Computed values

[r²SCAN+rVV10//rev-vdW-DF2] RhO₂* → RhO* + O* on Rh(100) (remark: the same calculation in rev-vdW-DF2 missed its lab check): reaction barrier measured from the adsorbed reactant = 0.52 eV
[r²SCAN+rVV10//rev-vdW-DF2] elementary step CH₃OH* → CH₂OH* + H* on C₂H₅-covered Ru(101̄5) with 5.9 preadsorbed C₂H₅ per nm², lateral cell area: 1.35 nm² (remark: the same calculation in rev-vdW-DF2 missed its lab check on clean surfaces' barriers; the layer has a lower arrangement that the search missed; the barrier may be too high, as the path starts above the reactants' lowest state; the layer rearranges into a higher form than its reference, and a lower one may exist; the search may have missed a lower arrangement of the layer): reaction barrier measured from the adsorbed reactant = 1.10 eV, ETS relative to the gas-phase reactant = 0.38 eV, transition-state energy relative to that on the clean surface, both referenced to the gas phase = 1.19 eV
[rev-vdW-DF2] surface reaction CHCHCCH_ads → C₂H₂_ads + CHC_ads over Ir(100) (remark: this method missed its lab check): reaction barrier measured from the adsorbed reactant = 1.20 eV